Within HSE06 ΔSCF on r2SCAN geometries, an O atom (neighbours Zn at 1.97 Å (which has 4 O), In at 2.06 Å (4 O), In at 2.10 Å (5 O); 2.43 Å from the defect) at an O vacancy holding one H (charge +1; as H on metal; the missing O was bonded to 2 In and 2 Zn; nearest metals Zn at 1.9 Å, In at 2.2 Å, In at 2.4 Å, Zn at 2.7 Å and Zn at 3.6 Å) in a-In-Zn-O (cation ratio In:Zn = 1:5) (remark: not checked against measurements; a learned potential made the glass; without the cell's charged background, about 0.2 eV higher per unit of positive charge) is found to have an O 1s core-level shift (CLS) from the mean O binding energy in the pristine film of 0.28 eV.
Within GGA-PBEsol, polar orthorhombic (Pca21) ZrO2 with N on 3.12% of the anion sites and compensating vacancies on 1.56% of the O sites (biaxially strained (0%) (001) film, Zr32O61N2 cell, single-domain polarization reversal passing through the tetragonal phase) (remark: the same calculation in r2SCAN+rVV10 missed its lab check; real films switch at far lower fields) is found to have a forward intrinsic coercive field (maximum-slope estimate from the switching path) of 9.2 MV/cm and an intrinsic E_c from the steepest slope of the path (backward) of 6.7 MV/cm.
Within r²SCAN, an O atom (bonded to 1 In, 1 Ga and 1 Zn; to 1 In, 1 Ga and 2 Zn without the defect; 3.25 Å from the defect) at an O vacancy with one H 4.2 Å away (charge -1; as H on metal; the missing O was bonded to 2 In and 2 Ga; the metals nearest to the vacant site are In at 1.6 Å, Zn at 1.8 Å, Ga at 1.9 Å, Ga at 3.1 Å and Ga at 3.6 Å) in non-crystalline In–Ga–Zn oxide with [In]:[Ga]:[Zn] = 2:3:1 (remark: such values missed their lab check; a learned potential made the glass; it may ionize in a larger cell; metals trap two of the electrons, and in HSE06 such forms are almost never as stable as charge +1) is found to have an oxygen-17 quadrupolar coupling C_Q of 5.69 MHz and a quadrupolar asymmetry parameter η_Q of 0.32.
A Si atom (bonded to 1 H at 1.54 Å, 1 O at 1.70 Å and 2 Si at 2.31 to 2.35 Å; bonded to the added H; 0.7 Å into the Si from the interface) at interstitial H (charge -1; 0.9 Å into the Si from the interface) in a stack of Al2O3 on (001)-oriented Si was studied in r2SCAN ΔSCF on HSE06 geometries (remark: atoms' shifts narrowly missed their lab check; one small model of the interface; the frozen core made Si's shifts 12% too large in test molecules), where its Si 2p chemical shift relative to the same atom in the absence of the defect equals -1.32 eV.
Within r2SCAN+rVV10, Cd adatom on a free-standing 1H-WS2 monolayer with a nearest-neighbour S divacancy in the top layer (remark: not checked against measurements; assumes that the spin changes freely) is found to have an out-of-plane diffusion barrier across the sheet from the top side, from the landing site of 5.60 eV and an E_a for penetration of the sheet from below, from the landing site of 5.45 eV.
A Ga atom (bonded to 6 O; to 5 O without the defect; 2.62 Å from the defect) at an O vacancy holding two H (charge +2; as one H on metal and a hydroxyl; the missing O was bonded to 1 In and 2 Ga; nearest metals Ga at 1.8 Å, Ga at 1.9 Å, In at 2.5 Å, Ga at 3.2 Å and Ga at 3.6 Å) in amorphous In-Ga oxide (In:Ga = 1:5) was studied in r²SCAN (remark: such values missed their lab check; a learned potential made the glass), where its C_Q (e²qQ/h) of ⁷¹Ga equals 14.3 MHz and its quadrupolar asymmetry parameter η_Q equals 0.63.
The Mg_Al-V_Al associate in θ-alumina (charge -1, spin 3/2, on the Al site with 4 O at a mean 1.77 Å and the Al site with 6 O at a mean 1.93 Å, about Cs symmetry, nucleus: O with 3 Al at 1.93 to 1.97 Å, 8.94 Å from the atom with the most spin) was studied in PBEsol on HSE06 geometries (remark: the ground state is unsure), where its a_iso(¹⁷O) equals -10.1 MHz, its axial component of the ¹⁷O hyperfine tensor, (A∥ − A_iso)/2 equals -29.5 MHz, its ¹⁷O C_Q equals -8.84 MHz and its spin density integrated over the atom's Voronoi cell equals 0.585 electrons.
Within RPBE on r2SCAN geometries, Si_i in amorphous Ru50Ti50 (relaxed from the largest voids, site-averaged) (remark: not checked against measurements; a learned potential made the glass; the glass settled further at some sites; some hops end in hardly any well) is found to have a solution energy at the saddle point of the lowest-barrier hop, relative to bulk Si of -0.19 eV.
Within r2SCAN on HSE06 geometries, the B_C-Cl_C associate in 4H-silicon carbide (4H, charge state -1, spin 1/2, hk configuration on the C sublattice, near-C1 symmetry) is found to have a combined contribution of all boron atoms to the net spin magnetisation of 0.00 electrons, a combined contribution of all carbon atoms to the net spin magnetisation of 0.31 electrons, a combined contribution of all chlorine atoms to the net spin magnetisation of 0.02 electrons and a combined contribution of all silicon atoms to the net spin magnetisation of 0.67 electrons.
Within harmonic transition-state theory on r2SCAN+rVV10//rev-vdW-DF2, the reaction AlH3(N(CH3)3)* → AlH2(N(CH3)3)* + H* on Ir(111) precovered with 3.1 acac per nm² (1.61 nm² cell, acac: acetylacetonate) (remark: the same calculation in rev-vdW-DF2 missed its lab check on clean surfaces' barriers; a bond is so stretched that an adsorbate may be little more than its pieces; the layer rearranges into a higher form than its reference, and a lower one may exist; an adsorbed state may be short-lived; it may split as it lands; the layer has a lower arrangement that the search missed; the search may have missed a lower arrangement of the layer; may be too fast, as any rise to the separated fragments isn't counted) is found to have a base-10 logarithm of the forward reaction rate constant in s⁻¹ at 200 °C of 10.5, a base-10 logarithm of the forward reaction rate constant in s⁻¹ at 300 °C of 11.0 and a base-10 logarithm of the forward reaction rate constant in s⁻¹ at 400 °C of 11.4.
Within r2SCAN+rVV10, the band of the O-H stretch of OH bonded to Si (one mode per cell) at the reacting site before the step O-SiMe3* + AlMe2(OiPr) → O-AlMe(OiPr)* + SiMe4 (earlier: SiMe3(NMe2) binds at O-H and loses NMe2 as HNMe2) on hydroxylated α-cristobalite SiO2(101) (single silanols, 4.9 OH/nm²) (in-plane cell area of 1.6 nm²) (remark: not checked against measurements) is found to have an infrared band strength per cell for out-of-plane polarisation of 29 km/mol.
An ordered alloy formed by replacing 1 out of every 8 In atoms with C in InP (indium phosphide) (F-43m, No. 216) (R3m In7CP8 cell, zero net charge, [111] tensile loading, transverse and shear stresses relaxed) was studied in r²SCAN (remark: the cell distorts with no load, and only one orientation of that was followed), where its total magnetic moment of the 16-atom cell at a tensile strain of 12.5% equals 0.85 μ_B, its total magnetic moment of the 16-atom cell at a tensile strain of 15% equals 0.83 μ_B, its total magnetic moment of the 16-atom cell at a tensile strain of 16.7% equals 0.75 μ_B, its total magnetic moment of the 16-atom cell at a tensile strain of 17.5% equals 0.65 μ_B and its total magnetic moment of the 16-atom cell at a tensile strain of 18.1% equals 0.62 μ_B.
Within ωB97M-V/SMD//B3LYP-D4, the reaction of Si(SiH3)F2-H with H3O⁺ in water that cleaves the Si-H bond by acid hydrolysis (cluster model of silicon) (3 added explicit waters, c(etchant) = 1 mol/L, along the associative path) (remark: this method missed its lab check; the change with temperature is unreliable; probably too high, as the hydronium must stay beside the bond) is found to have a Δ‡G at 80 °C (greatest increase from the reactants or any preceding local minimum) of 113.2 kJ mol⁻¹, a per-bond log10 TST rate (rate in s⁻¹) for 1 M etchant at T = 80 °C of -3.9, a Δ‡G at 160 °C (greatest increase from the reactants or any preceding local minimum) of 129.6 kJ mol⁻¹ and a per-bond log10 TST rate (rate in s⁻¹) for 1 M etchant at T = 160 °C of -2.7.
An O atom (neighbours Ga at 1.83 Å (which has 4 O), Ga at 1.87 Å (4 O), Zn at 2.04 Å (5 O); 2.43 Å from the defect) at interstitial H (charge -1; as H on metal; nearest metals Ga at 1.5 Å, Zn at 2.2 Å, Ga at 2.7 Å, Ga at 3.0 Å and Ga at 3.3 Å) in a-Ga-Zn-O (cation ratio Ga:Zn = 5:1) was studied in HSE06 ΔSCF on r2SCAN geometries (remark: not checked against measurements; a learned potential made the glass; usually not the lowest form at this charge; includes a lasting rearrangement of the glass; without the cell's charged background, about 0.2 eV higher per unit of positive charge), where its O 1s core-level shift (CLS) from the mean O binding energy in the pristine film equals -0.22 eV.
the reaction Ru(C6H6)* → Ru(cyclo[CCHCHCHCHCH])* + H* on Ru/Si-terminated CsCl-type RuSi(110) precovered with 14.4 Si per nm² (0.97 nm² cell) was studied in rev-vdW-DF2 (remark: this method puts whole depositions too far uphill; the surface itself rearranges), where its Δ_rE for separately adsorbed species equals 0.39 eV.
Within PBEsol on r2SCAN geometries, Os migration by the vacancy mechanism in IrAl (Pm-3m) (starting from Os on Al's site and a vacancy of Al, whose lowest pair has Os moved to Ir's site) (remark: not checked against measurements; an upper bound; activation energies built on it missed their lab check) is found to have an E_m (3D) of 2.27 eV and an energy of the highest solute–vacancy exchange transition state above the lowest-energy solute–vacancy pair of 1.91 eV.
Within r2SCAN ΔSCF on HSE06 geometries, a Si atom (bonded to 1 H at 1.76 Å and 3 C at 1.83 to 1.87 Å; bonded to the added H; 6.1 Å into the 4H-SiC from the interface at the Si face (0001) of 4H-SiC) at interstitial H (charge +1; 4.6 Å into the 4H-SiC from the interface at the Si face (0001) of 4H-SiC) in a stack of Al2O3/4H-SiC(0001) (remark: atoms' shifts narrowly missed their lab check; one small model of the interface; the frozen core made Si's shifts 12% too large in test molecules) is found to have a Si 2p chemical shift relative to the same atom in the absence of the defect of 1.11 eV.
Within r²SCAN, interstitial He diffusion in cubic Mo3Si (trimolybdenum silicide) (Pm-3n, No. 223) (highest saddle point along the three-dimensional migration path, He adjacent to 3 Mo and 1 Si) is found to have a nearest He–Mo separation of 1.82 Å, a nearest He–Si separation of 2.04 Å, a distance between the He atom and the closest Mo site of the perfect lattice of 1.61 Å and a jump length of He of 1.33 Å.
Fe on Ga's site next to interstitial Li in wurtzite GaN (P63mc) (charge 0, spin 2, about Cs symmetry, nucleus: Ga with 4 N at 1.91 to 1.96 Å, 3.15 Å from the atom with the most spin, mean of 2 alike) was studied in HSE, where its e²qQ/h for ⁶⁹Ga equals -8.63 MHz, its electric field gradient asymmetry parameter equals 0.28, its spin density integrated over the atom's Voronoi cell equals 0.007 electrons, its net s-electron spin within the atom's projector augmented-wave sphere equals 0.002 electrons, its p-projected spin magnetization within the atom's PAW sphere equals 0.004 electrons and its d-orbital spin population in the atom's PAW sphere equals 0.002 electrons.
Within r2SCAN on HSE06 geometries, the Ga_Hf-N_O associate in HfZrO4 (HZO) (Pc, No. 7) (polar orthorhombic phase, Hf and Zr in alternate (001) planes, charge +3, spin 1/2, on the O site with 1 Hf and 2 Zr at a mean 2.11 Å, about C1 symmetry, nucleus: O with 1 N at 1.35 Å, 1 Hf at 2.16 Å and 1 Zr at 2.36 Å, 1.35 Å from the atom with the most spin) is found to have a ¹⁷O C_Q of -12.8 MHz and a spin density integrated over the atom's Voronoi cell of 0.116 electrons.
Within rev-vdW-DF2, the reaction Co(tmeda)Cl2(g) + 3 SiH3CH3(g) → CoSi2(s) + tmeda(g) + SiCl2(g) + 3/2 C2H2(g) + 15/2 H2(g) (tmeda: tetramethylethylenediamine) (remark: this method missed its lab check, putting depositions too far uphill) is found to have a reaction energy (electronic) of 4.63 eV, a Gibbs free energy of reaction at 200 °C and 1 bar partial pressure of each gas of -0.24 eV, a Gibbs free energy of reaction at 300 °C and 1 bar partial pressure of each gas of -1.06 eV and a Gibbs free energy of reaction at 400 °C and 1 bar partial pressure of each gas of -1.90 eV.
Within RPBE//rev-vdW-DF2, the dissociation of adsorbed CH2OH into adsorbed CHOH and H on Mo/Si-terminated tetragonal MoSi2(110) (remark: not checked against measurements) is found to have a Δ_rE for separately adsorbed species of 0.35 eV.
Within HSE06 on r2SCAN geometries, the recoil ejection of InCl from the surface of amorphous InGaZnO4 bearing OH, reconstructed and then loaded with 0.9 HCl per square nanometre (whole InCl group kicked along the outward surface normal, 5 In–O bonds to the surface, group's In atom 1.94 Å below the topmost atom, 1.16 nm² cell, 0 K) (remark: not checked against measurements; a learned potential made the glass) is found to have a frozen-fragment dissociation energy for loss of neutral InCl of 8.26 eV.
An O atom (bonded to 1 Ga and 2 Zn; to 1 Ga and 3 Zn without the defect; 2.61 Å from the defect) at an O vacancy holding one H (charge -1; as H on metal; the missing O was bonded to 1 Ga and 3 Zn; nearest metals Zn at 1.6 Å, Zn at 2.2 Å, Zn at 2.2 Å, Ga at 2.3 Å and Zn at 3.3 Å) in a-Ga-Zn-O (cation ratio Ga:Zn = 1:5) was studied in HSE06 on r2SCAN geometries (remark: such values missed their lab check; a learned potential made the glass; it may ionize in a larger cell; metals trap two of the electrons, and in HSE06 such forms are almost never as stable as charge +1), where its oxygen-17 quadrupolar coupling C_Q equals 5.83 MHz.